Calculated properties

reduced-density amorphous InGaZnO<sub>4</sub> (ρ = 5.53 g cm⁻³), O atom (bonded to 3 In; 3.77 Å from the defect) at an O vacancy (charge +2; the missing O was bonded to 2 Ga and 3 Zn; nearest metals Zn at 2.1 Å, Ga at 2.2 Å, Zn at 2.4 Å, Zn at 2.4 Å and Ga at 2.8 Å) by HSE06 on r²SCAN geometries (remark: such values missed their lab check; a learned potential made the glass; includes a lasting rearrangement of the glass) -> ¹⁷O C_Q 4.49 MHz